Simulation summary

When CaGe3S4 (Cmcm) is calculated with HSE06 + spin-orbit coupling, the undoped Seebeck coefficient (a, 600 K) is 227 μV/K and the undoped Seebeck coefficient (a, 900 K) is -7 μV/K.
We ran r2SCAN+rVV10 on orthorhombic Sn3CaSe4 (Cmmm) and found that its field gradient's asymmetry (Ca) is 0.07.